Simulation summary

## GaVCGe (P3m1)
LDA results
D(E) averaged from about 0.2 eV below to about 0.2 eV above E_F: 0.634 states/eV per atom
near-E_F spin polarization: -18.78 %
maximum local spin moment: 1.667 Bohr magnetons

## SiIn (P63mc)
r²SCAN results
D(E) averaged from about 0.2 eV below to about 0.2 eV above E_F: 0.498 states/eV per atom
Fermi velocity averaged over the Fermi surface: 7.303 10⁵ m/s

## AuAg₃In (R3m), +0.75% biaxial strain parallel to (0001)
rSCAN results
remark: doubtful
D(E) averaged from about 0.2 eV below to about 0.2 eV above E_F: 0.313 states/eV per atom

## B20 nickel monosilicide (P2₁3), +0.8% biaxial strain parallel to (001)
PBE results
D(E) averaged from about 0.2 eV below to about 0.2 eV above E_F: 0.342 states/eV per atom
strain-induced change in total energy: 0.885 meV/atom
mean biaxial stress (tension positive): 1.295 GPa

## SnPt₂Se₆ (P-3m1)
PBE+D3(BJ) results
D(E) averaged from about 0.2 eV below to about 0.2 eV above E_F: 0.171 states/eV per atom

## TaW₂ (Fmmm)
PBE results
D(E) averaged from about 0.2 eV below to about 0.2 eV above E_F: 0.456 states/eV per atom
Fermi velocity averaged over the Fermi surface: 7.474 10⁵ m/s

## Si₅C₃ (Pm), P = 12 GPa
LAK results
D(E) averaged from about 0.2 eV below to about 0.2 eV above E_F: 0.206 states/eV per atom

## BaCaRu₂O₆ (P4/mmm), lattice parameters set to BaCaSn₂O₆ values
LDA results
D(E) averaged from about 0.2 eV below to about 0.2 eV above E_F: 0.693 states/eV per atom
near-E_F spin polarization: 12.59 %
maximum local spin moment: 1.110 Bohr magnetons

## SrPbRu₂O₆ (I-42m), +1% biaxial strain parallel to (110)
optB88-vdW results
D(E) averaged from about 0.2 eV below to about 0.2 eV above E_F: 0.576 states/eV per atom
near-E_F spin polarization: -23.70 %
maximum local spin moment: 0.964 Bohr magnetons

## BaSrRu₂O₆ (Amm2)
PBE results
D(E) averaged from about 0.2 eV below to about 0.2 eV above E_F: 0.648 states/eV per atom

## cubic tantalum carbide, P = 10 GPa
r²SCAN results
D(E) averaged from about 0.2 eV below to about 0.2 eV above E_F: 0.296 states/eV per atom
Fermi velocity averaged over the Fermi surface: 10.18 10⁵ m/s

## TiWRu₂ (P4/mmm), -3% biaxial strain parallel to (001)
PBE results
D(E) averaged from about 0.2 eV below to about 0.2 eV above E_F: 0.665 states/eV per atom
Fermi velocity averaged over the Fermi surface: 5.096 10⁵ m/s